- the gas-phase dissociative ionization e⁻ + CF3CH2I → CF3CHI⁺ + H + 2 e⁻, parent molecule: 1,1,1-trifluoro-2-iodoethane: r²SCAN-D4//ωB97X-D3(BJ) thermochemical onset at 0 K 12.98 eV
- 1.85 at.% Ge-substituted Si (Fd-3m, impurity density 9.2×10²⁰ cm⁻³), ordered neutral dopants, r2SCAN lattice parameters of the pristine host, site symmetry -43m: r²SCAN (remark: not checked against measurements) avg. NN bond length at the Ge atom 2.389 Å, shift of Ge away from its nominal lattice site 0.00 Å, mean nearest-neighbour distance at the substitution site in the pristine host 2.357 Å
- single Sn atom inserted into an organosilicate glass network (SiCOH) with a 2:3 ratio of methyl groups to Si atoms, charge state 0, ground-state site in each structural model, averaged over models: r²SCAN (remark: the glass is a bond-switching model) Bader effective charge of Sn, positive for electron loss 1.07 e, total magnetic moment 0 μB
- gaseous V(NH2)3⁺, doublet, cation of: triamidovanadium: ωB97X-D3(BJ) zero-point energy E<sub>ZP</sub> 2.092 eV
- GaN (P6<sub>3</sub>mc), (0001) I1 intrinsic stacking fault, 2×10²⁰ e⁻/cm³ in the conduction band: HSE06 on r²SCAN geometries (remark: not checked against measurements) fault energy per unit area 32.3 mJ/m²
- 4H-SiC (P63mc), Rh on Si's site, 4H polytype, hexagonal (h) Si site, charge +1: r²SCAN Rh off-site displacement Δr 0.02 Å
- two-atom system of uncharged As and Tl in free space, in the lowest electronic state located: scalar-relativistic r²SCAN E(HOMO) at a distance of 0.35 Å -3.55 eV, E(HOMO) at a distance of 0.4 Å -4.35 eV, E(HOMO) at a distance of 0.45 Å -3.60 eV, E(HOMO) at a distance of 0.5 Å -2.69 eV, E(HOMO) at a distance of 0.6 Å -2.75 eV, E(HOMO) at a distance of 0.7 Å -2.73 eV
- Rh thermal ALD on Rh(111) with Rh(acac)3 as precursor, O<sub>2</sub> as first co-reactant and CH<sub>3</sub>OH as second co-reactant, doses: 10 Pa for 2 s then 100 Pa for 10 s then 100 Pa for 10 s, with 5 s purges, acac: acetylacetonate: a mean-field microkinetic model on RPBE//rev-vdW-DF2 (worse than guessing on published processes) (remark: this model missed its lab check; the model has no sink for the precursor's carbon, so any that stays limits growth; etching; that may be false, as this functional puts deposition too far uphill; the outcome rests on a by-product's vapour pressure, which is very unsure; etching may be this functional's error) net Rh GPC at 400 °C -1.5 atoms/nm²
- gaseous SiBrI2, name: bromodiiodosilyl radical: binary-encounter-Bethe (BEB) theory on Hartree-Fock orbitals with an ωB97M-V threshold (remark: not checked against measurements) total electron-impact ionization cross section at 10 eV 0.295 Å², total electron-impact ionization cross section at 12 eV 1.49 Å², total electron-impact ionization cross section at 15 eV 4.61 Å², total electron-impact ionization cross section at 20 eV 9.13 Å², total electron-impact ionization cross section at 30 eV 14.1 Å², total electron-impact ionization cross section at 50 eV 17.0 Å²
- low-density amorphous InGaZnO<sub>4</sub> (5.24 g/cm³), O atom (bonded to 2 In and 1 Zn; 2.97 Å from the defect) at an O vacancy (charge +2; the missing O was bonded to 1 In, 2 Ga and 1 Zn; nearest metals Ga at 1.9 Å, Ga at 2.0 Å, Zn at 2.1 Å, In at 2.5 Å and Zn at 3.7 Å): r²SCAN (remark: not checked against measurements; a learned potential made the glass; includes a lasting rearrangement of the glass; without the cell's charged background, about 0.2 eV higher per unit of positive charge; with the core hole its sign may differ) initial-state O 1s binding energy relative to the average for oxygen in the defect-free film -0.22 eV, defect-induced initial-state shift in the O 1s binding energy of the same atom 0.04 eV
- clean Ir(111), reaction Ta(NMe2)5 → Ta(NMe2)4* + NMe2* (dissociative adsorption), A = 1.02 nm² per surface cell: r²SCAN+rVV10 (remark: not checked against measurements) E<sub>ads</sub> of the unreacted molecule (negative = bound) -2.15 eV, E<sub>rxn</sub> (product vs. separated reactants) -2.89 eV, reaction energy ΔE, separated reactants → product, at the most favorable site found -3.23 eV
- atomic F adsorbed on Ge(100)-(2×1), with one Cl on each dimer atom, coverage 0.78 per nm²: r²SCAN+rVV10 (remark: a bond of the surface opens) shortest adsorbate–surface F–Ge distance 1.77 Å
- RhSi thermal ALD with sequential RhH(PF<sub>3</sub>)<sub>4</sub> and SiH<sub>2</sub>I<sub>2</sub> pulses on Si-terminated RhSi(011) (MnP-type cell with b < a < c), doses: 10 Pa for 2 s then 100 Pa for 10 s, with 5 s purges: a mean-field microkinetic model on rev-vdW-DF2 (worse than guessing on published processes) (remark: this model missed its lab check; growth from the precursor alone may be false; no growth of RhSi; that may be false, as this functional puts deposition too far uphill; not yet steady) net Rh GPC at 200 °C 0.027 atoms/nm², net Si GPC at 200 °C 0.036 atoms/nm², net Rh GPC at 300 °C 0.076 atoms/nm², net Si GPC at 300 °C 0.10 atoms/nm², net Rh GPC at 400 °C 0.095 atoms/nm², net Si GPC at 400 °C 0.13 atoms/nm²
- gas-phase ion-pair formation e⁻ + ZnCl(acac) → ZnCl⁻ + acac⁺ (rearranged) + e⁻, acac: acetylacetonato: B2GP-PLYP-D3(BJ)//ωB97X-D3(BJ) (remark: not checked against measurements) thermochemical onset at 0 K 10.47 eV
- aqueous half-reaction [MoF2(OH)2(H2O)2] + e⁻ ⇌ [MoF2(OH)2(H2O)2]⁻: r²SCAN-D4/SMD//B3LYP-D4 with no outer waters and a literature proton hydration energy (remark: the same calculation in ωB97M-V/SMD missed its lab check; the method's mean absolute error on like measurements is 0.26 V) standard redox potential (vs. SHE) -1.16 V
- Zr<sub>3</sub>Ga<sub>5</sub> (Cmcm), r²SCAN geometry, b < a < c setting: GGA-PBEsol ballistic conductance per unit area across the (111) plane 0.318 ×10¹⁵ S/m²
- rutile TiO2 with 1 Zn for Ti and 2 Sb for Ti in 8 formula units, lowest arrangement found, stress-free, space group Imm2, the ideal rutile cell's axes a ≤ b, single domain at 0 K and fixed strain: DFT-LDA (remark: the same calculation in r2SCAN+rVV10 missed its lab check; functionals disagree over twofold along one direction; the cell is polar, so this may be a frozen ferroelectric's response; undoped rutile TiO2 comes out much too soft) lowest principal static k-value 33.4, middle eigenvalue of the static dielectric tensor 63.6, static relative permittivity ε<sub>r</sub> (maximum principal value) 145
- arsenic-doped SnO<sub>2</sub> (space group P42/mnm) with 6.25% of the tin substituted (1.7×10²¹ dopant atoms/cm³), neutral dopants arranged periodically, fixed undoped r2SCAN cell, without spin-orbit interaction: r²SCAN (remark: the same calculation in HSE06 missed its lab check) calculated Δ(E<sub>C</sub> − E<sub>V</sub>) on doping for the host-like band edges -0.502 eV
- CH4 adsorbed on Al/Ir-terminated IrAl(110): detailed balance with unit sticking on r²SCAN+rVV10//rev-vdW-DF2 (remark: the same calculation in rev-vdW-DF2 missed its lab check on binding energies) log10 of the thermal desorption rate constant k<sub>des</sub> in s⁻¹ at 200 °C 11.4, log10 of the thermal desorption rate constant k<sub>des</sub> in s⁻¹ at 300 °C 11.5, log10 of the thermal desorption rate constant k<sub>des</sub> in s⁻¹ at 400 °C 11.5
- rutile TiO2 with 2 Al for Ti and 1 O vacancy in 16 formula units, lowest arrangement found, (110) film at +1% biaxial strain, space group Cm, the ideal rutile cell's axes a ≤ b, single domain at 0 K and fixed strain: r²SCAN+rVV10 with PBEsol's Born charges and ε∞ (remark: this method missed its lab check; the rutile cell can't hold a distortion that may lower it; for one orientation of the dopants; the cell is polar, so this may be a frozen ferroelectric's response; undoped rutile TiO2 comes out much too soft) out-of-plane dielectric constant between fields of ±1 MV/cm 69.4, induced out-of-plane polarisation at a field of 1 MV/cm, in the stiffer sense 6.02 μC cm⁻², ESD (1 MV/cm, field normal to film, stiffer sense) 2.93 J/cm³
- InAs (F-43m) with 6.25% of the In atoms replaced by Sn (1.1×10²¹ cm⁻³), ordered neutral dopants, r2SCAN+rVV10 lattice parameters of the pristine host, spin-orbit coupling neglected: r²SCAN (remark: not checked against measurements) penetration of the Fermi level into the rigid conduction band of the undoped host filled with as many electrons 1.450 eV, D(E<sub>F</sub>) for rigid bands of the pure host at matched electron density 5.3e+21 per eV per cm³
- tetragonal (P42/nmc) ZrO2 with Si on 3.12% of the cation sites and uncompensated vacancies on 3.12% of the O sites, stress-free, one quasi-random Zr31SiO62 cell: HSE (remark: not checked against measurements) average high-frequency dielectric constant ε<sub>∞</sub> 5.04
- RuF<sub>2</sub>(a) + H(a) → RuF(a) + HF(a) on RuAl(100) (Al-terminated): r²SCAN+rVV10//rev-vdW-DF2 (remark: the same calculation in rev-vdW-DF2 missed its lab check; only an estimate, as no saddle converged; the top lies below the separated reactants or products) E<sub>a</sub> relative to separately adsorbed reactants 1.75 eV
- Al substituting for one Mo atom at a depth of 1.2 Å in Si-terminated hexagonal MoSi<sub>2</sub>(10-11), Al does not stay on-site when relaxed: r²SCAN+rVV10 on rescaled rev-vdW-DF2 geometries (remark: the same calculation in rev-vdW-DF2 missed its lab check on pure metals) formation energy of substitutional Al on the Mo site (referenced to the elemental solids) 1.73 eV, segregation energy ΔE<sub>seg</sub> referenced to a like site 4.6 Å beneath the surface (negative values favour this site) -1.37 eV
- two-atom system of uncharged K and W in free space, lowest electronic state found, head-on collision, vs. center-of-mass energy: scalar-relativistic ωB97M-V (remark: not checked against measurements; lacks spin-orbit coupling, which matters here) distance of closest approach at 1 eV 2.174 Å, distance of closest approach at 3 eV 1.961 Å, distance of closest approach at 10 eV 1.662 Å, distance of closest approach at 30 eV 1.385 Å, distance of closest approach at 100 eV 1.086 Å
- the gas-phase dissociative ionization e⁻ + InCl2Br → InClBr + Cl⁺ + 2 e⁻: ωB97M-V//ωB97X-D3(BJ) (remark: not checked against measurements) thermochemical onset at 0 K 16.66 eV
- monoclinic HfO<sub>2</sub>, Mo<sub>i</sub> defect, spin-polarized, total moment 2 μB at charge state +4 and 1 μB at charge state +3: DD-r²SCAN (remark: the spin is unsure; an unsure charge correction; such values missed their lab check) ΔE<sub>rel</sub> at q = +4, initial geometry q = +3 0.87 eV, dimensionless Huang–Rhys coupling constant S for the defect relaxing in charge state +4 from its charge +3 geometry 20, effective mode energy in charge state +4, one-dimensional +4/+3 configuration coordinate 36 meV, ΔE<sub>rel</sub> at q = +3, initial geometry q = +4 0.88 eV, dimensionless Huang–Rhys coupling constant S for the defect relaxing in charge state +3 from its charge +4 geometry 20, effective mode energy in charge state +3, one-dimensional +4/+3 configuration coordinate 36 meV
- [Hf(C<sub>2</sub>O<sub>4</sub>)(OH)<sub>2</sub>(H<sub>2</sub>O)<sub>3</sub>] species in an aqueous medium, pentagonal bipyramidal, singlet, ligand bound by 2 carboxyl O; ligand, in any protonation state: oxalate: B3LYP-D4/C-PCM with no outer waters d<sub>min</sub>(Hf–O_carboxyl) 2.186 Å, maximum Hf–O(carboxyl) bond distance 2.202 Å, min. bond length (Hf-OH) 1.991 Å, longest Hf–O(hydroxo) distance 2.032 Å, shortest Hf–OH2 bond length 2.291 Å, maximum Hf–O(water) bond length 2.329 Å
- the first transition state in the aqueous cleavage of the Si-O bond of Si(OSiH3)2(CH3)-OSiH3 (a cluster model of a low-k organosilicate) by HF with acetic acid, 3 further explicit waters, etchant at 1 mol/L, its parts already together, associative path; at this point: Si-F forms and 2 H transfers: B3LYP-D4/C-PCM Si–O distance to the leaving group 1.701 Å, magnitude of the imaginary vibrational frequency 126 cm-1, Si-F distance (forming bond) 2.259 Å, entering group–reaction centre–leaving group angle 175 deg
- P21/c ZrO<sub>2</sub> with 6.25% of the cations replaced by Al and 6.25% by Ta, unstressed, disorder represented by a single Zr<sub>28</sub>Al<sub>2</sub>Ta<sub>2</sub>O<sub>64</sub> quasirandom cell: r²SCAN (remark: not checked against measurements) average high-frequency dielectric constant ε<sub>∞</sub> 4.81
- baddeleyite (ZrO<sub>2</sub>), S<sub>O</sub> defect, on O bonded to 3 Zr at 2.09 Å on average, magnetization 0 μB per cell at charge +6 and 1 μB per cell at charge +5, not the lowest-energy form at charge +6: HSE (remark: it has rearranged away from the named sites; one charge is never the lowest (negative U); an unsure charge correction; one vibration describes it poorly; the host also self-traps holes; such barriers missed their lab check, and real ones can be far lower) E<sub>b</sub>,p (classical, CC diagram, q = +5 before capture) 0.49 eV, Marcus barrier for valence-band hole capture by the +5 charge state 0.02 eV
- reactant complex of the gas-phase ligand exchange Cu(Me-amd) + Si2H6 → CuH + CH3NC(CH3)N(CH3)SiH2SiH3, singlet; Me-amd: N,N'-dimethylacetamidinate: ωB97X-D3(BJ) Cu–N distance (bond broken in the reaction) 1.99 Å, Mayer bond order of the reaction's scissile Cu–N bond 1.06, Si–H distance (bond broken in the reaction) 1.49 Å, Mayer bond order of the reaction's scissile Si–H bond 0.93, copper–hydrogen distance for the bond that the reaction forms 2.87 Å, Mayer bond order for the copper–hydrogen bond established in the course of the reaction 0.00